Calculated properties

Si-H-terminated α-cristobalite SiO<sub>2</sub>(101) (4.9 groups/nm²), reaction Si-H* + RuO4 → Si-(RuO4·H)*, 10 Pa gas pressure, 1.63 nm² cell; transition-state theory on HSE06-D3(BJ)//r²SCAN+rVV10 (remark: r2SCAN+rVV10 missed its lab check on sticking probabilities; a lower, reacted state exists); Arrhenius activation energy of the reaction from the adsorbed state at 250 °C: 0.37 eV; common logarithm of the forward reaction rate coefficient (per second, from the adsorbed state) at 250 °C: 8.4; log10(k<sub>rev</sub>/s⁻¹) at 250 °C: -24.9; log10 of the reaction probability per surface collision at 250 °C: -4.0
clean Cu(111), reaction [C5H4N]* + HfCp2Me2 → Me* + [C5H4N]Hf(C5H5)2Me* (HfCp2Me2 = bis(cyclopentadienyl)dimethylhafnium) at a full inhibitor layer of pyridine (bound by pyridine → C5H4N* + ½ H2; 4.7 per nm²), 10 Pa gas pressure, 1.48 nm² cell; transition-state theory on optB88-vdW//r²SCAN+rVV10 (remark: not checked against measurements; from a constrained structure, not a true saddle; the final products' energy is unknown; with estimated vibrations); common logarithm of the net per-site reaction rate in s⁻¹ at 150 °C, competition from other reactions ignored: -55.9; common logarithm of the net per-site reaction rate in s⁻¹ at 250 °C, competition from other reactions ignored: -45.6; common logarithm of the net per-site reaction rate in s⁻¹ at 350 °C, competition from other reactions ignored: -38.5
amorphous HfO2 with 6.7 OH per nm², reaction O-[C3H9Si]* + Hf(OiPr)4 → O-Hf(OiPr)3* + [C3H9Si]OiPr (Hf(OiPr)4 = tetraisopropoxohafnium) at a full inhibitor layer of (dimethylamino)trimethylsilane (bound by SiMe3(NMe2) + H* → SiC3H9* + C2H7N; 2.5 per nm²), less one molecule per cell,, 1.19 nm² cell; rev-vdW-DF2//r²SCAN+rVV10 (remark: not checked against measurements; one patch of a glass that a learned potential made); reaction energy from the separated reactants to the adsorbed products: -1.50 eV; E(separated products) − E(separated reactants): -1.02 eV
Co(0001) with 1 ML of H in fcc hollow sites, reaction MoO2Cl2 → MoO2Cl* + Cl*, 0.84 nm² supercell; RPBE//r²SCAN+rVV10 (remark: r2SCAN+rVV10 missed its lab check on barriers; an unconfirmed saddle); activation energy E<sub>a</sub> referenced to the adsorbed state: 2.09 eV; ΔE‡ relative to the separated reactants: 2.35 eV